compound, system, theory, remark, shift of the electron barrier (positive if the effective work function rises) [eV]
Ti vacancy in a stack of amorphous Ta2O5 between TiN(001) electrodes with 5.2 more O per nm², "outermost electrode layer at interface 1, site coordinated by 5 N + 1 O, 8.6×10¹³ cm⁻²", hybrid DFT (HSE06), one site in one model; only its sign was checked against measurements, 0.01